Simulation summary

Formula  Space group  Case  Method  Remark  Result
low-density amorphous InGaZnO4 (5.53 g/cm³)  -  Ga atom (bonded to 4 O; 4.00 Å from the defect) at interstitial H (charge -1; as H on metal; nearest metals Zn at 1.6 Å, In at 2.0 Å, Zn at 3.2 Å, Zn at 3.3 Å and In at 3.7 Å)  HSE06 on r²SCAN geometries  such values missed their lab check; a learned potential made the glass; usually not the lowest form at this charge  ⁷¹Ga quadrupolar coupling constant C_Q -17.3 MHz
orthorhombic SnPdCa  Pnma  r2SCAN cell and atomic positions, with c > a > b  r²SCAN with spin–orbit coupling  -  ρ₀λ product along a (constant mean free path approximation) 30.6 ×10⁻¹⁶ Ω m²; ρ₀λ product along b (constant mean free path approximation) 17.4 ×10⁻¹⁶ Ω m²; c-axis ρ₀λ figure of merit in the constant-mean-free-path approximation 18.2 ×10⁻¹⁶ Ω m²; ρ×λ figure of merit (constant mean free path, from the isotropic average of the conductivity tensor) 20.7 ×10⁻¹⁶ Ω m²